Simulation summary

[r²SCAN] CaGaAl3ON4 [R3m]: ε∞ (r2SCAN) = 4.39
[r²SCAN] tetragonal PdPtHg2 (112) [I4/mmm]: electron work function = 4.82 eV
[r2SCAN+rVV10] triclinic C12H9BNF5 [P1]: net magnetic moment μ = 0.00 μB/atom
[r2SCAN+U] monoclinic PtVO4 [C2/m]: four-phonon contribution to the total scattering rate of heat-carrying phonons at 300 K (BTE, r2SCAN+U) = 7.9 %